Compound, Symmetry, Functional, B0 [GPa], experiment
NbCrGe, P4/nmm, DFT (r2SCAN), 154, -
Fe₁₁O₁₆, Pm, r2SCAN+U, 154, -
InNb₆Te₃Se₅, P6̄, DFT (r2SCAN), 79, -
MgCo₂P₂, I4/mmm, r2SCAN+rVV10, 158, -
TiNi, Pnma, DFT (r2SCAN), 158, TiNi (phase not stated): bulk modulus = 140 GPa
LiC₁₀, Cmmm, DFT (r2SCAN), 150, -
CdSnAs2, Pna21, r2SCAN+rVV10, 57, -
Zr2Mn3Ga, P63/mmc, DFT (r2SCAN), 88, -